Task: estimate the HSE06 with spin–orbit coupling result for electrons in the conduction band of Mo2Se3S (P3m1).
Answer: maximum power factor per unit relaxation time (PF/τ) at room temperature 12 ×10¹⁰ W/(m K² s), maximum power factor per unit relaxation time (PF/τ) at 600 K 34 ×10¹⁰ W/(m K² s) and maximum power factor per unit relaxation time (PF/τ) at 900 K 54 ×10¹⁰ W/(m K² s)

Task: estimate the HSE06 with spin–orbit coupling result for electrons in CuNbO3 (C2/m).
Answer: maximum power factor per unit relaxation time (PF/τ) at room temperature 15 ×10¹⁰ W/(m K² s), maximum power factor per unit relaxation time (PF/τ) at 600 K 13 ×10¹⁰ W/(m K² s) and maximum power factor per unit relaxation time (PF/τ) at 900 K 11 ×10¹⁰ W/(m K² s)

Q: What does r2SCAN with spin–orbit coupling give for electrons in BaTe2F10 (C2/c)?
A: The maximum power factor per unit relaxation time (PF/τ) at room temperature is 7.0 ×10¹⁰ W/(m K² s), the maximum power factor per unit relaxation time (PF/τ) at 600 K is 10 ×10¹⁰ W/(m K² s) and the maximum power factor per unit relaxation time (PF/τ) at 900 K is 11 ×10¹⁰ W/(m K² s).

Task: estimate the HSE06 with spin–orbit coupling result for hole carriers in Cs3(B12H12)Br (R-3m).
Answer: maximum power factor per unit relaxation time (PF/τ) at room temperature 14 ×10¹⁰ W/(m K² s), maximum power factor per unit relaxation time (PF/τ) at 600 K 18 ×10¹⁰ W/(m K² s) and maximum power factor per unit relaxation time (PF/τ) at 900 K 18 ×10¹⁰ W/(m K² s)

Q: What does HSE06 with spin–orbit coupling give for electrons in the conduction band of ZnScRhO4 (Imma)?
A: The maximum S²σ/τ at room temperature for abs(S) ≥ 100 μV/K is 3.1 ×10¹⁰ W/(m K² s) and the maximum S²σ/τ at 600 K for abs(S) ≥ 100 μV/K is 11 ×10¹⁰ W/(m K² s).

Q: What does HSE06 with spin–orbit coupling give for holes in Ge2TeSe (R-3m)?
A: The maximum S²σ/τ at room temperature for abs(S) ≥ 100 μV/K is 5.2 ×10¹⁰ W/(m K² s).

Q: What does HSE06 with spin–orbit coupling give for electrons in cristobalite-like GeSe2 (I-42d)?
A: The maximum S²σ/τ at 600 K for abs(S) ≥ 100 μV/K is 20 ×10¹⁰ W/(m K² s).

Q: What does r2SCAN with spin–orbit coupling give for hole carriers in Ag2In2TeSe3 (C2) (remark: The undoped crystal's own electrons and holes change the coefficient by 10 μV/K or more up to 10¹⁸ per cm³ at 600 K and up to 10¹⁹ at 900 K, and the second set's often at heavier doping and lower temperature too. Those values, of which some even have their sign reversed, hang on the gap, and on giving electrons and holes the same relaxation time. r2SCAN usually makes a gap too narrow. HSE06 gives these bands a gap of 0.85 eV)?
A: The maximum power factor per unit relaxation time (PF/τ) at room temperature is 6.4 ×10¹⁰ W/(m K² s), the maximum power factor per unit relaxation time (PF/τ) at 600 K is 21 ×10¹⁰ W/(m K² s) and the maximum power factor per unit relaxation time (PF/τ) at 900 K is 36 ×10¹⁰ W/(m K² s).